Simulation summary

AlGa3Ir4 (space group P4/mmm)
functional: vdW-DF-C09
mean atomic volume: 14 Å³/atom